At the VASP (PBE-TS) level, SiO2 with ATO topology at 355 K and 4 bar (20% Xe, balance Kr, regeneration at 0.02 bar) shows an adsorption working capacity of 0.604 mmol/g and a percentage released of 59.9 %.